Simulation summary

Crystal  System  Functional  Remark  Ead (negative = bound) [eV]
H2O adsorbed on a Ru(10-15) slab already carrying 1.2 chd per nm²  1.69 nm² cell, chd: 1,3-cyclohexadiene  r2SCAN+rVV10//rev-vdW-DF2  the same calculation in rev-vdW-DF2 missed its lab check on clean surfaces  -0.79